First-principles data

Within HSE06 at r2SCAN's lattice, a nearest-neighbor Se<sub>Si</sub>–O<sub>i</sub> pair in diamond cubic silicon (charge +2, Cs symmetry, local vibrational mode: the 2nd highest of 2, mostly of atoms other than the defect's O) is found to have a harmonic frequency calculated in the 64-atom host supercell with one k-point of 652 1/cm. Within PBEsol at r2SCAN's lattice, a nearest-neighbor N<sub>O</sub>–Na<sub>i</sub> pair in α-quartz silica (charge +1, C1 symmetry, local vibrational mode: the highest of 2, an asymmetric Si-N-Si stretch, in a phonon gap) (remark: its lab check passed, but had no case like this) is found to have a harmonic vibrational wavenumber of 1007 1/cm. Within rev-vdW-DF2, the band of the scissor of NH2 bonded to Si (5 modes per cell) on amorphous Si3N4 with 4.3 NH2 and 4.3 NH per nm² (1.2 nm² cell) (remark: such values missed their lab check in r2SCAN+rVV10; one small patch, and a learned potential made the glass) is found to have an ω<sub>harm</sub> (intensity-weighted mean) of 1508 1/cm.